HISS run on oxygen interstitial close to the amorphous Al2O3/amorphous InGa3Zn2O8 interface, 6.4 Å into the amorphous InGa3Zn2O8 from interface 2, bonded to 1 O at charge +2, bonded to 1 Ga + 2 In + 1 Zn at charge -2 (remark: one site in one model; the defect moves or rebonds away from this site; the same calculation in HSE06 missed its lab check) finished: (+1/0) charge transition level above the VBM of amorphous InGa3Zn2O8 = 1.53 eV, (0/-2) charge transition level above the VBM of amorphous InGa3Zn2O8 = 2.20 eV
HISS run on oxygen vacancy with 2 incorporated fluorine atoms near the interface of amorphous HfO2 on amorphous InGa3Zn2O8, within non-crystalline HfO2, 1.0 Å from interface no. 1 (remark: one site in one model; the same calculation in HSE06 missed its lab check) finished: (+2/0) charge transition level above the VBM of amorphous InGa3Zn2O8 = 1.45 eV